First-principles data

| formula | case | method | remark | quadrupole coupling C_Q of ¹⁷O [MHz] |
|---|---|---|---|---|
| a-InGaZnO4 (cooling rate 270 K/ps) | O atom (bonded to 1 In and 2 Zn; 3.51 Å from the defect) at interstitial H (charge -1; as H on metal; nearest metals Zn at 1.7 Å, Zn at 1.7 Å, Zn at 2.4 Å, Zn at 2.5 Å and Zn at 3.0 Å) | LAK on r2SCAN geometries | such values missed their lab check; a learned potential made the glass; usually not the lowest form at this charge | 4.66 |